DFT-r2SCAN gives the Mg-In-Ga compound Mg3InGa4 in Pmma a ρλ product along the least favorable axis of 11.6 ×10⁻¹⁶ Ω m². DFT-r2SCAN predicts that the Y-Pt-Cu compound Y2PtCu3 in Pmm2 has a width of the hyperbolic frequency range of 0.00 eV and an average interband contribution to Im(ε) in the 800–2500 nm range of 39. DFT-r2SCAN predicts that Na2(UO2)3(P2O7)2 in P-1 has an average Bader volume per Na atom of 8.9 Å^3, an average Bader volume per U atom of 14.9 Å^3, an average Bader volume per P atom of 2.8 Å^3 and an average Bader volume per O atom of 16.7 Å^3. DFT-r2SCAN predicts that the lanthanum iron germanide La12Fe6Ge in Im-3 has an average Bader volume per La atom of 29.1 Å^3, an average Bader volume per Fe atom of 24.1 Å^3 and an average Bader volume per Ge atom of 41.4 Å^3. DFT-r2SCAN gives the barium yttrium magnesium oxide BaY2MgO5 in Immm an energy above hull (E_hull) of 21 meV per atom, a cohesive energy Ec of 6.34 eV per atom and a crystallographic density Dx of 5.63 g/cm³. DFT-r2SCAN predicts that Y2Mg3Au4 in P-3m1 (remark: metallic, and in good metals electrons carry most of the heat) has a K/G of 3.95, a longitudinal sound velocity of 3.35 km/s, a shear wave velocity of 1.46 km/s, an average sound velocity of 1.65 km/s, a Debye temperature θD of 178 K and a minimum lattice thermal conductivity of 0.46 W/m·K. DFT-r2SCAN gives Cs2Be3Se4 in Ibam a conduction-band effective mass of 0.48 mₑ. DFT-r2SCAN predicts that Ba2PdZn3Sn4 in P-4m2 has an unscreened intraband plasma energy of 4.44 eV, a smallest principal value of unscreened ħω_p of 2.85 eV, a lowest plasmon excitation energy of 11.33 eV, a solar absorptivity of the opaque material of 40 %, a T_vis of a 10 nm film of 23 % and a width of the hyperbolic frequency range of 0.00 eV.